DFT results

Mg3NiO4 [Pm-3m] by r2SCAN -> max. atomic spin moment m_s 1.529 Bohr magnetons
CrFeO3 [No. 161] by LDA+U -> max. atomic spin moment m_s 4.099 Bohr magnetons
MnBi2S4, freestanding sheet, isotropic in-plane strain of -1% by AM05 -> max. atomic spin moment m_s 4.445 Bohr magnetons
CrOCl, freestanding sheet by RPBE+U -> max. atomic spin moment m_s 3.019 Bohr magnetons
Fe2MoO6 [No. 136] by r2SCAN -> max. atomic spin moment m_s 4.050 Bohr magnetons
Ca3Ti2VO9 [No. 63] by r2SCAN -> max. atomic spin moment m_s 0.940 Bohr magnetons
ScMnGa3 [No. 123] by PBE -> max. atomic spin moment m_s 2.630 Bohr magnetons
Mn3SO6 [No. 146] by r2SCAN -> max. atomic spin moment m_s 4.530 Bohr magnetons